Calculated properties

cubic Mg₄N₁₂P₆S in No. 217, neutral S monovacancy (V_{S}), at the S-rich extreme by DFT (r2SCAN) => unrelaxed defect formation energy 5.30 eV, total moment difference (final − initial) 0.0 Bohr magnetons
triclinic KLi₄NbO₅ in No. 2, Mg dopant on a Li site (Mg_{Li}), Wyckoff site 2i, x = 0.16, y = -0.0, z = 0.38 by r2SCAN with HSE06 band edges => luminescence band width at 300 K for capture of a hole by the defect with charge 0 0.58 eV
indium monoantimonide (InSb), (311)-oriented surface, terminated by In over Sb and, on the other side, terminated by Sb over In by r2SCAN+rVV10 => γ_avg 0.64 J/m^2, average isotropic surface stress (positive = tensile) 0.4 N/m
CaF2 in Fm-3m, V on Ca's site by DD-RSH-CAM => luminescence band width at 300 K for capture of a hole by the defect with charge 0 0.92 eV
hexagonal lanthanum sesquioxide, Ag dopant on a La site (Ag_{La}), under the most favorable growth conditions for the defect by r2SCAN with HSE06 band edges (remark: further charges may be stable) => defect formation energy of the -4 charge state for EF at the valence band edge 15.67 eV
(100)-oriented cubic ordered Mg₀.₇₅Hg₀.₂₅Te surface in No. 215, terminated by half a plane of MgHg over 2 Te, from the bulk band edges by hybrid DFT (HSE06) => electron affinity (EA) 4.94 eV
kyawthuite (bismuth antimonate) in No. 15, (301)-oriented surface, terminated by BiSbO₄ over BiSbO₄, from the bulk band edges by hybrid DFT (HSE06) => ionisation energy 8.67 eV
MgAlBO4 in Pnma, (121) surface, ending in half a plane of O over 3 O, from the bulk band edges by hybrid DFT (HSE06) => ionisation energy 9.06 eV
anatase (titanium(IV) oxide), defect pair of the H interstitial and a Mg dopant on a Ti site (Hᵢ–Mg_{Ti}) by hybrid DFT (HSE06) (remark: the host may rearrange around Mg_Ti–H_i(+2); the host may rearrange around Mg_Ti–H_i(+1)) => (+2/+1) CTL above the VBM 0.74 eV, (+2/+1) CTL below the CBM 2.90 eV
orthorhombic silver metasilicate (Ag₂SiO₃) in No. 19, interstitial O (Oᵢ) by hybrid DFT (HSE06) (remark: further charges may be stable) => (0/-1) CTL above the VBM 0.75 eV, (0/-1) CTL below the CBM 1.27 eV, (-1/-2) CTL above the VBM 1.56 eV, (-1/-2) CTL below the CBM 0.46 eV
(001)-oriented monoclinic Gd₅Ru₂ surface in No. 15, terminated by GdRu over Gd by DFT (r2SCAN) => mean in-plane tensile surface stress 0.9 N/m
(101̄1)-oriented hexagonal Ca₁₀F₂O₂₄P₃V₃ surface in No. 174, terminated by O over half a plane of Ca, O, O and CaVO, from the bulk band edges by DFT (r2SCAN) => ionisation energy 6.70 eV
MgZnTe2 in P-4m2, interstitial Mg by r2SCAN+rVV10 with HSE06 band edges => number of unpaired electrons in the +2 charge state 0.00, number of unpaired electrons in the +1 charge state 1
tetragonal Ba₃BrInSe₄ in No. 140, Se monovacancy (V_{Se}) by r2SCAN+rVV10 with HSE06 band edges => no-phonon line energy for electron trapping by the defect in charge state +2 1.83 eV, relaxation energy for electron capture in charge state +2 1.51 eV
orthorhombic CuLuS₃Sr in No. 63, F dopant on a S site (F_{S}), 8f (0, 0.37, 0.56) by r2SCAN with HSE06 band edges => (+1/0) CTL above the VBM 2.23 eV, (+1/0) CTL below the CBM 0.04 eV
triclinic B₂CuO₁₆S₄ in No. 2, neutral Cu monovacancy (V_{Cu}), at the Cu-rich extreme by DFT (r2SCAN) => unrelaxed defect formation energy 5.50 eV